Simulation summary

Calculations on IrSnSe (P2_1/c) with a photodiode's simulation (drift-diffusion, with HSE06's gap and carriers and r²SCAN's spectrum) yield a photodiode 3 dB bandwidth of 27.05 GHz, a bandwidth-efficiency product (BEP) of 27.05 GHz and a saturation current density J_sat of 9300.9 A/cm².
Calculations on MgCu2SiS4 (Pmn2_1) with Boltzmann equation in r²SCAN yield a r2SCAN BTE coherent share of κ_lat at 300 K of 3.72 %, a max/min LTC anisotropy at 300 K (DFT-r2SCAN + BTE) of 1.28, a smallest principal value of the lattice thermal conductivity tensor at 300 K from the Boltzmann transport equation with r²SCAN of 4.15 W/(m·K), a mean relative phonon linewidth at 300 K (BTE, r2SCAN) of 2.71 % and an average lattice thermal conductivity at 300 K (r2SCAN) of 4.8 W/(m·K).
Calculations on GeO (P2_12_12_1) with r²SCAN+rVV10 yield a net magnetization of 0.0 μB/atom.
With Eliashberg theory (on r²SCAN's linear response, with PBEsol's spin-orbit correction), we obtain for WMo8 (I4/mmm) a γ (r2SCAN, with SOC correction if any) of 15.26 mJ/(mol K²), an anisotropic Eliashberg Tc (r2SCAN, with any spin-orbit correction) of 0.5 K, a total EPC strength of 0.39, a superconducting transition temperature from isotropic Eliashberg theory of 0.4 K, a r2SCAN London penetration depth λL in the clean limit, including any SOC correction of 30 nm and a coherence length ξ of the defect-free superconductor from r2SCAN, with any correction for spin-orbit interaction of 2190 nm.